First-principles data

According to PBEsol, the (010) surface of MnCoGe (space group Pnma) (5.6 Å film) has a magnetic moment per atom of 1.37 μB per atom.

According to r2SCAN, MoWTaSi₆(110) surface (space group I4mm, #107) (4.5 Å thick film) has a nearest-neighbor distance averaged over all atoms of 2.526 Å, a z_max − z_min of the slab's atomic positions of 2.592 Å and a shortest interatomic distance of 2.485 Å.

According to PBEsol, IrKS₂ (space group R3m, #160) has a θ_D from elastic constants of 311.4 K.

At the RS-DDH+SOC level, HgAg₂GeS₄ (space group I4̄2m, #121) shows a calculated largest energy gap near the Fermi level of 1.111 eV and a calculated energy gap between occupied and unoccupied states of 1.111 eV.

According to HSE12s, SrCuBi (space group R3m) has a DOS within ~0.4 eV of E_F of 0.087 states/eV per atom.

At the MACE-MPA-0 (machine-learned potential) level, Zn substituting for Ga in AgGa2AsSe2 (space group I-4m2) (1 in 10) shows a ΔE_sub of 0.27 eV.

According to PBEsol, Br incorporated on the Cu sublattice (Br(Cu)) in rhombohedral CuLaO₃ (1/8 substitution) has a DOS within ~0.4 eV of E_F of 0.234 states/eV per atom.

According to PBEsol, Al₆Ni₃PtCo₂(100) surface (space group P2/m, #10) (12.2 Å thick film) has a work function of 4.83 eV.

At the r2SCAN level, a neutral Ti vacancy (next to 12 Ti) in Ti3Cu (space group P4/mmm) (32-atom cell) (remark: doubtful: the average over energy may be far from the value at the Fermi level itself, and can even change the other way) shows a DOS within ~0.4 eV of E_F of 1.096 states/eV per atom.

According to PBEsol, GaAl₄N₃As₂ (space group P1, #1) (remark: doubtful) has a directionally averaged hole effective mass (harmonic mean) of 1.430 mₑ.

According to r2SCAN, a neutral S vacancy (site 3 of 3) in NbWS3Te (space group Pm) (36-atom cell, from the pure elements) (remark: doubtful: it includes the strain energy of another functional's geometry) has an E_f of 3.10 eV.

According to r2SCAN, AlRu₄TaTi₂ (space group R3m, #160) has a DOS within ~0.4 eV of E_F of 0.128 states/eV per atom.

At the MACE-MPA-0 (machine-learned potential) level, a neutral missing Ca atom (V(Ca)) (next to 5 Al and 2 Si) in Al₃Ca₄Si (space group Pmm2, #25) (32-atom host supercell, chemical potentials taken from the elemental phases) shows an E_f of 2.35 eV.

According to rev-vdW-DF2, the (11-20) surface of CaAu2Al (space group R-3m) (4.5 Å film) (remark: doubtful) has a DOS within ~0.2 eV of E_F of 0.343 states/eV per atom.

At the PET-OMat-S (machine-learned potential) level, Ag₂Ca₃(100) surface (space group P4/mbm, #127) (12.0 Å thick film) shows an E_surf of 0.55 J/m^2.

According to r2SCAN, GaNb₂C(112̄0) surface (space group R3̄m, #166) (9.4 Å thick film) has a DOS within ~0.2 eV of E_F of 0.537 states/eV per atom.